With DFT-r2SCAN, we obtain for Na6PbO5 (I4mm) an elastic stiffness C11 of 119 GPa, an elastic stiffness C12 of 53.6 GPa, an elastic stiffness C13 of 41.9 GPa, an elastic stiffness C33 of 102 GPa, an elastic stiffness C44 of 34.3 GPa and an elastic stiffness C66 of 47.9 GPa.

With DFT-r2SCAN, we obtain for Ba2TiGe2O8 (P4bm) an elastic stiffness C11 of 157 GPa, an elastic stiffness C12 of 89.4 GPa, an elastic stiffness C13 of 43.4 GPa, an elastic stiffness C33 of 89.4 GPa, an elastic stiffness C44 of 0.9 GPa and an elastic stiffness C66 of 54.7 GPa.

Calculations on delta-NiIn (Pm-3m) with DFT-r2SCAN yield an elastic stiffness C11 of 169 GPa, an elastic stiffness C12 of 121 GPa and an elastic stiffness C44 of 70.3 GPa.

Calculations on SrNi3As2 (C2/m) with DFT-r2SCAN yield an elastic stiffness C11 of 136 GPa, an elastic stiffness C12 of 25.8 GPa, an elastic stiffness C13 of 69.6 GPa, an elastic stiffness C22 of 154 GPa, an elastic stiffness C23 of 70.2 GPa and an elastic stiffness C33 of 97.3 GPa.

With r2SCAN+rVV10, we obtain for Tl3Y2SbS6 (C2/m) an elastic stiffness C11 of 94.8 GPa, an elastic stiffness C12 of 27.9 GPa, an elastic stiffness C13 of 34.7 GPa, an elastic stiffness C22 of 95.2 GPa, an elastic stiffness C23 of 34.8 GPa and an elastic stiffness C33 of 83.1 GPa.

With DFT-r2SCAN, we obtain for Ba2Ca3Rh2 (C2/m) an elastic stiffness C46 of -0.9 GPa.

Calculations on NaH2AsO4·H2O (P21/m) with r2SCAN+rVV10 yield an elastic stiffness C44 of 12.8 GPa, an elastic stiffness C55 of 21.5 GPa, an elastic stiffness C66 of 16.7 GPa, an elastic stiffness C15 of -0.8 GPa, an elastic stiffness C25 of 7.4 GPa and an elastic stiffness C35 of 6.0 GPa.

Calculations on MgZr2Nb (P4/mmm) with DFT-r2SCAN yield an elastic stiffness C11 of 117 GPa, an elastic stiffness C12 of 83.3 GPa, an elastic stiffness C13 of 60.9 GPa, an elastic stiffness C33 of 84.6 GPa, an elastic stiffness C44 of 45.4 GPa and an elastic stiffness C66 of 46.8 GPa.